Calculated properties

[r2SCAN] Al2NiMn [No. 123]: formation energy = -0.49 eV/atom
[r²SCAN+rVV10] Zn2LiPSe [No. 160]: formation energy = -0.70 eV/atom
[r2SCAN] NaLuPt6Ag2B2 [Amm2]: formation energy = -0.51 eV/atom
[r2SCAN] NaCaGd3Bi2Te2O13 [C2/m]: formation energy = -2.29 eV/atom
[r2SCAN] SrP3 [No. 12]: formation energy = -0.78 eV/atom
[r²SCAN+rVV10] Cs2MnAlC6N6 [No. 225]: formation energy = -0.46 eV/atom
[r²SCAN+rVV10] VRb3Se4 [No. 62]: formation energy = -1.27 eV/atom
[r2SCAN] PtSc3 [No. 194]: formation energy = -0.65 eV/atom
[r²SCAN+rVV10] Ra5N3 [No. 166]: formation energy = -0.40 eV/atom
[r2SCAN] ZnCo2Fe [No. 225]: formation energy = -0.05 eV/atom
[PBEsol] chalcopyrite CaGeN2: formation energy = -0.76 eV/atom
[r2SCAN] LiAlSi2As4 [I-4]: formation energy = -0.36 eV/atom